Calculated properties

Crystal & Case & Functional & Remark & Chemical shift ΔE$_b$ of the chlorine 2p3/2 binding energy relative to chlorine bonded to hafnium in HfCl$_4$ vapour [eV] \\
\hline
pristine surface of amorphous HfO$_2$ & Cl atom (in Cl3Hf; bonded to Hf; Cl-Hf 2.34 Å) of reacted HfCl4 (split into Cl3Hf (on Hf and O) and Cl (on Hf)), coverage = 0.84/nm2 & PBEsol ΔSCF on r²SCAN+rVV10 geometries & not checked against measurements; one small patch, and a learned potential made the glass; other products may be lower & -2.09 \\